DFT results

With PW91, we obtain for a neutral Ge vacancy (site 2 of 3) in SnGe3Si2N8 (Pm) (28-atom cell, from the pure elements) (remark: doubtful: it includes the strain energy of another functional's geometry) a formation energy of 8.45 eV.
Calculations on the point defect V_{Al}⁰ in Nb₂AlC MAX phase (P6₃/mmc, #194) (32-atom supercell, -0.75% in-plane biaxial strain, (0001)-oriented in the ordered crystal's frame, pure-element reservoirs) with PET-OMAD-S (machine-learned potential) yield a formation energy of 2.72 eV.
With r²SCAN, we obtain for the point defect O_{N} in In₃NPAs (P3m1, #156) (11.1% O doping) a lattice constant a of 4.043 Å, a lattice constant c of 9.852 Å, a mean distance from the doped site to its 4 nearest neighbours of 2.534 Å and a change in volume per atom of 1.414 %.
Calculations on a slab model of the (001) surface of PbTe (about 10 Å thick, with tin in place of the outermost lead) with HSE06 (remark: doubtful: the step to a band edge, which was taken from another method's bands, may not hold here) yield a calculated band gap of 0.72 eV.
With LDA, we obtain for CaPd₂As₂ (I4/mmm, #139) a density of states within about 0.2 eV of the Fermi level of 0.380 states/eV per atom.
Calculations on Zr2CN (R-3m) with LDA (remark: doubtful: it includes the strain energy of another functional's geometry) yield a formation energy of -1.63 eV per atom.
With PBE, we obtain for NaAg₄Br₅ (C2/m, #12) a volume of 25.3 Å³ per atom.
Calculations on a two-dimensional structure of tetragonal FeTe (2-layer stack) with PBE+D3(BJ) yield a density of states within about 0.2 eV of the Fermi level of 0.568 states/eV per atom, a spin polarisation near the Fermi level of 9.09 % and a largest spin moment on one atom of 1.999 μB.